Ga$_{2}$GeS (I$\bar{4}$2d) by PET-MAD-S 1.6 (machine-learned potential) → shear modulus (Hill average) 31.08 GPa, Young's modulus (Hill average) 79.90 GPa, elastic constant C11 86.71 GPa, elastic constant C12 52.23 GPa, elastic constant C13 45.73 GPa, elastic constant C33 97.33 GPa
Ac$_{4}$N$_{2}$Te$_{3}$ (C2/m) by DFT-PBEsol → shear modulus (Hill average) 22.79 GPa, Young's modulus (Hill average) 58.11 GPa, Poisson's ratio (Hill average) 0.275, longitudinal speed of sound in a polycrystal 3.041 km/s, transverse speed of sound in a polycrystal 1.694 km/s
PCl3 (P-1) by PET-OMAD-S+D3(BJ) (machine-learned potential) → shear modulus (Hill average) 4.35 GPa, Young's modulus (Hill average) 11.01 GPa, Poisson's ratio (Hill average) 0.265
NiPbO3 (R-3) by DFT-PBEsol → shear modulus (Hill average) 21.52 GPa, Young's modulus (Hill average) 52.74 GPa, elastic constant C11 146.4 GPa, elastic constant C12 50.75 GPa, elastic constant C13 13.48 GPa
Mg$_{3}$ZnS$_{2}$Te$_{2}$ (R3m) by PET-OMat-S (machine-learned potential) → shear modulus (Hill average) 15.44 GPa, Young's modulus (Hill average) 41.41 GPa, elastic constant C11 71.46 GPa, elastic constant C12 32.25 GPa, elastic constant C13 26.65 GPa, elastic constant C33 75.83 GPa
BaAgBiSe$_{3}$ (P2$_{1}$/m) by PET-MAD-S 1.6 (machine-learned potential) → shear modulus (Hill average) 19.46 GPa, Young's modulus (Hill average) 49.87 GPa, Poisson's ratio (Hill average) 0.282, longitudinal speed of sound in a polycrystal 3.131 km/s, transverse speed of sound in a polycrystal 1.726 km/s, elastic Debye temperature 185.8 K
Sc$_{3}$CoAl$_{3}$Ga$_{2}$ (P$\bar{6}$2m) by MACE-MPA-0 (machine-learned potential) → shear modulus (Hill average) 62.53 GPa, Young's modulus (Hill average) 154.0 GPa, elastic constant C11 163.6 GPa, elastic constant C12 46.74 GPa, elastic constant C13 70.54 GPa, elastic constant C33 157.5 GPa
sodium hexafluorozirconate (P$\bar{3}$1m) by PET-MAD-S 1.6 (machine-learned potential) → shear modulus (Hill average) 23.86 GPa, Young's modulus (Hill average) 61.40 GPa, elastic constant C11 68.09 GPa, elastic constant C12 30.14 GPa, elastic constant C13 41.06 GPa, elastic constant C33 75.30 GPa
MgCd$_{3}$S$_{2}$TeSe (Cm) by MACE-MPA-0+D3(BJ) (machine-learned potential) → shear modulus (Hill average) 13.04 GPa, Young's modulus (Hill average) 35.90 GPa, highest zone-centre vibration of the computed cell 315.8 cm⁻¹, energy of mixing from MgCd3S2Se2 and MgCd3S2Te2 in the Fmm2 structure 4.707 meV/atom, Poisson's ratio (Hill average) 0.377, longitudinal speed of sound in a polycrystal 3.733 km/s
Hf$_{3}$NbAl$_{2}$C$_{2}$ (P3m1) by PET-MAD-S 1.6 (machine-learned potential) → shear modulus (Hill average) 111.7 GPa, Young's modulus (Hill average) 264.9 GPa, elastic constant C11 291.3 GPa, elastic constant C12 56.37 GPa, elastic constant C13 81.65 GPa, elastic constant C33 242.6 GPa
Ag$_{2}$Au$_{2}$Br$_{3}$Cl$_{5}$ (P1) by rVV10 → shear modulus (Hill average) 7.53 GPa, Young's modulus (Hill average) 20.36 GPa, highest zone-centre vibration of the computed cell 311.2 cm⁻¹, energy of mixing from AgAuCl4 and AgAuBr4 in the C2/c structure -0.275 meV/atom, Poisson's ratio (Hill average) 0.352, hole mass (harmonic mean over directions) 1.216 m_e
Ga$_{3}$P$_{2}$Sb (Imm2) by DFT-r2SCAN → shear modulus (Hill average) 48.44 GPa, Young's modulus (Hill average) 119.2 GPa, Poisson's ratio (Hill average) 0.230, Vickers hardness (empirical estimate) 7.315 GPa, longitudinal speed of sound in a polycrystal 5.385 km/s